DFT results

[DFT (r2SCAN)] Nb6Mo5Ru [Immm, orthorhombic] (remark: metallic, and in good metals electrons carry most of the heat): bulk modulus divided by modulus of rigidity = 2.45, longitudinal elastic wave velocity (vl) = 6.10 km s⁻¹, shear wave velocity = 3.14 km s⁻¹, average speed of sound = 3.51 km s⁻¹, Debye temperature θD = 410 K, glass limit of κ_lat = 1.1 W/m-K
[DFT (r2SCAN)] MgZrZn6 [Amm2, orthorhombic] (remark: metallic, and in good metals electrons carry most of the heat): bulk modulus divided by modulus of rigidity = 2.07, longitudinal elastic wave velocity (vl) = 4.73 km s⁻¹, shear wave velocity = 2.56 km s⁻¹, average speed of sound = 2.86 km s⁻¹, Debye temperature θD = 338 K, glass limit of κ_lat = 0.87 W/m-K
[DFT (r2SCAN)] KH3F4 [R-3c, rhombohedral]: bulk modulus divided by modulus of rigidity = 2.20, longitudinal elastic wave velocity (vl) = 4.05 km s⁻¹, shear wave velocity = 2.16 km s⁻¹, average speed of sound = 2.41 km s⁻¹, Debye temperature θD = 318 K, glass limit of κ_lat = 0.91 W/m-K
[DFT (r2SCAN)] Zr2Ni2Zn [Immm, orthorhombic] (remark: metallic, and in good metals electrons carry most of the heat): bulk modulus divided by modulus of rigidity = 2.81, longitudinal elastic wave velocity (vl) = 5.32 km s⁻¹, shear wave velocity = 2.61 km s⁻¹, average speed of sound = 2.93 km s⁻¹, Debye temperature θD = 348 K, glass limit of κ_lat = 0.93 W/m-K
[DFT (r2SCAN)] K4Cd2SnGe [Amm2, orthorhombic]: bulk modulus divided by modulus of rigidity = 1.77, longitudinal elastic wave velocity (vl) = 2.92 km s⁻¹, shear wave velocity = 1.66 km s⁻¹, average speed of sound = 1.84 km s⁻¹, Debye temperature θD = 167 K, glass limit of κ_lat = 0.32 W/m-K
[DFT (r2SCAN)] Sc3Pd2PtGa3 [P-62m] (remark: metallic, and in good metals electrons carry most of the heat): bulk modulus divided by modulus of rigidity = 3.18, longitudinal elastic wave velocity (vl) = 4.66 km s⁻¹, shear wave velocity = 2.19 km s⁻¹, average speed of sound = 2.47 km s⁻¹, Debye temperature θD = 285 K, glass limit of κ_lat = 0.75 W/m-K
[DFT (r2SCAN)] VFe5 [P4/mmm] (remark: metallic, and in good metals electrons carry most of the heat): bulk modulus divided by modulus of rigidity = 1.91, longitudinal elastic wave velocity (vl) = 5.89 km s⁻¹, shear wave velocity = 3.27 km s⁻¹, average speed of sound = 3.65 km s⁻¹, Debye temperature θD = 475 K, glass limit of κ_lat = 1.3 W/m-K
[DFT (r2SCAN)] arsenopyrite-type cobalt diantimonide (remark: metallic, and in good metals electrons carry most of the heat): bulk modulus divided by modulus of rigidity = 1.48, longitudinal elastic wave velocity (vl) = 4.94 km s⁻¹, shear wave velocity = 2.95 km s⁻¹, average speed of sound = 3.26 km s⁻¹, Debye temperature θD = 357 K, glass limit of κ_lat = 0.82 W/m-K
[DFT (r2SCAN)] calcium selenite [P2_1, monoclinic]: bulk modulus divided by modulus of rigidity = 1.49, longitudinal elastic wave velocity (vl) = 3.60 km s⁻¹, shear wave velocity = 2.14 km s⁻¹, average speed of sound = 2.37 km s⁻¹, Debye temperature θD = 276 K, glass limit of κ_lat = 0.67 W/m-K
[DFT (r2SCAN)] Mg2PdO4 [Cmmm]: bulk modulus divided by modulus of rigidity = 1.56, longitudinal elastic wave velocity (vl) = 6.91 km s⁻¹, shear wave velocity = 4.06 km s⁻¹, average speed of sound = 4.50 km s⁻¹, Debye temperature θD = 606 K, glass limit of κ_lat = 1.7 W/m-K
[DFT (r2SCAN)] Ta4C3N [Pm-3m, cubic] (remark: metallic, and in good metals electrons carry most of the heat): bulk modulus divided by modulus of rigidity = 1.62, longitudinal elastic wave velocity (vl) = 6.55 km s⁻¹, shear wave velocity = 3.81 km s⁻¹, average speed of sound = 4.23 km s⁻¹, Debye temperature θD = 567 K, glass limit of κ_lat = 1.6 W/m-K
[DFT (r2SCAN)] La2Ag3ZnGa4 [P-4m2, tetragonal] (remark: metallic, and in good metals electrons carry most of the heat): bulk modulus divided by modulus of rigidity = 2.43, longitudinal elastic wave velocity (vl) = 4.10 km s⁻¹, shear wave velocity = 2.11 km s⁻¹, average speed of sound = 2.37 km s⁻¹, Debye temperature θD = 256 K, glass limit of κ_lat = 0.61 W/m-K